Simulation summary

compound, system, method, remark, energy barrier for hopping into an adjacent W vacancy [eV]
substitutional P on the W site in amorphous WSi2, mean of the per-site values, RPBE on r2SCAN geometries, not checked against measurements; a learned potential made the glass; sites were chosen for an easy hop of the host's atom, 0.91